complex of Te_S and an adjacent in-plane V_S in a free-standing 2H-phase WS<sub>2</sub> monolayer was studied in hybrid DFT (HSE06) (remark: such values missed their lab check), where its transition level above valence band (0/-1) equals 1.98 eV, its transition level below conduction band (0/-1) equals 0.39 eV and its transition level relative to the vacuum level (0/-1) equals -4.14 eV.

an extra Y atom in hydrogenated amorphous silicon carbide (SiC:H) with 42% H (mean over cells' lowest sites) was studied in r2SCAN+rVV10 on r2SCAN geometries (remark: not checked against measurements; the glass is a bond-switching model; a charge between them is left out, as it didn't stay on the guest; inside a band), where its transition level above valence band (+3/+1) equals -0.27 eV.